DFT results

When Pb substituting for In in InGaSeTe (P63mc) (1 in 8) is calculated with SCAN+rVV10 (remark: doubtful: the moment doesn't fit the electron count, so bands are partly filled on this k-mesh), the net μ_spin per cell is 0.555 μ_B and the maximum site-projected spin moment is 0.084 μ_B.